{"formula": "Nb2SnSiAs2", "sg": "P-4m2", "case": "m/n superlattice, m = 1, n = 1", "xc": "DFT (r2SCAN)", "electronic density of states near the Fermi level (within about 0.4 eV) [states/eV per atom]": 0.267}
{"formula": "ZnHg2TeSe2", "sg": "Cmc2_1", "xc": "r2SCANh", "calculated energy band gap [eV]": 0.61}
{"formula": "ZrGeO4", "sg": "I4_1/amd", "xc": "r2SCAN0", "calculated energy band gap [eV]": 7.55}
{"formula": "HfSSe", "case": "sheet, two layers, turned 180°, Se over Hf", "xc": "DFT (PBEsol)", "remark": "doubtful", "ionization potential (IP) [eV]": 5.94}
{"formula": "In2AsP", "sg": "P4/mmm", "case": "m/n superlattice, m = 3, n = 3", "xc": "DFT (PBEsol)", "electronic density of states near the Fermi level (within about 0.4 eV) [states/eV per atom]": 0.482}
{"formula": "Nb2NiRu", "sg": "Pmmm", "case": "m/n superlattice, m = 3, n = 3", "xc": "DFT (r2SCAN)", "average bond length from Ni to its 14 closest atoms [angstrom]": 2.855}
{"formula": "TaMoCoRh", "sg": "Pmmm", "xc": "r2SCAN+rVV10", "electronic density of states near the Fermi level (within about 0.4 eV) [states/eV per atom]": 0.816}
{"formula": "Ni3GaTe2", "case": "atomically thin sheet", "xc": "PBEsol+DMFT", "largest local d moment surviving at long times in the paramagnet [μ_B]": 0.080, "maximum equal-time d-shell moment [μ_B]": 0.997, "effective mass enhancement": 1.319}
{"formula": "Ba2GaNbO6", "sg": "Fm-3m", "xc": "N12", "remark": "doubtful", "effective mass of electrons [mₑ]": 1.71}
{"formula": "SnGeTe2", "case": "atomically thin sheet, 180°-twisted bilayer, Sn-on-Ge stacking", "xc": "DFT (PBEsol)", "electronic density of states near the Fermi level (within about 0.2 eV) [states/eV per atom]": 0.211}
{"formula": "CoNiCuSn", "sg": "Amm2", "case": "m/n superlattice, m = 1, n = 1", "xc": "DFT (LDA)", "electronic density of states near the Fermi level (within about 0.4 eV) [states/eV per atom]": 0.905, "largest atomic spin magnetic moment [μ_B]": 0.000}
{"formula": "V5Cu", "sg": "P4/mmm", "xc": "DFT (PBEsol)", "E_form [eV per atom]": 0.05}